With EAM (force field), we obtain for Au5Cu3 (I4mm) an elastic constant C44 of 58.90 GPa, a Poisson's ratio (Hill average) of 0.396, a longitudinal speed of sound in a polycrystal of 3.433 km/s, a transverse speed of sound in a polycrystal of 1.425 km/s and an elastic Debye temperature of 194.0 K. Calculations on CdHg5S5Se (P3m1) with Stillinger-Weber (force field) yield an elastic constant C44 of 22.80 GPa, a Poisson's ratio (Hill average) of 0.324, a longitudinal speed of sound in a polycrystal of 3.658 km/s, a transverse speed of sound in a polycrystal of 1.865 km/s and an elastic Debye temperature of 211.2 K.